Simulation summary

tetragonal zirconium tantalum nitride ZrTaN (P4/nmm); phonons alone in r²SCAN, at 300 K; electron λ_mfp (300 K, r2SCAN): 6.6 nm
tetragonal samarium nickel germanide SmNi2Ge2 (I4/mmm), gap: HSE06; r²SCAN, with independent particles; layer thickness d (OD = 3, λ = 193 nm): 48 nm; optical constant n of the film at a wavelength of 193 nm: 1.84; film extinction coefficient at 193 nm: 2.21
tetragonal strontium platinum arsenide SrPt2As2 (P4/nmm), element: Sr; a learned potential, harmonic, on a structure that the potential relaxed and DFT didn't; wavenumber of the lowest-lying q = 0 optical phonon computed with an ML potential (negative for an unstable mode): -50 1/cm; maximum phonon frequency at Γ from a machine-learned interatomic potential (no NAC): 226 1/cm; lowest phonon frequency at cell-doubling wavevectors from a machine-learning potential (negative if imaginary): -50 1/cm; wavenumber of the largest imaginary mode from a machine-learned force field (written as negative, 0 if absent): -52 1/cm; phonon ω_max (MLIP): 248 1/cm
trigonal magnesium cadmium oxide MgCd7O8 (P3m1), temperature: 300; DFT-HSE06; lattice thermal cond. κ_latt ∥ c (T = 300 K, HSE06, Boltzmann eq.): 11.71 W/(m·K)